Simulation summary

r2SCAN on HSE06 geometries run on m-zirconium(IV) oxide, defect pair of an oxygen vacancy and a lanthanum dopant on a zirconium site (VO–LaZr), charge +2, spin 1/2, on the O site with 3 Zr at a mean 2.09 Å, about C1 symmetry, nucleus: Zr with 7 O at 2.04 to 2.25 Å, 2.21 Å from the atom with the most spin (remark: the isotropic part lacks core polarization; in a test radical the isotropic part was over 25% off the all-electron value) finished: ⁹¹Zr anisotropic hyperfine coupling constant b (A∥ = a + 2b) = 0.55 MHz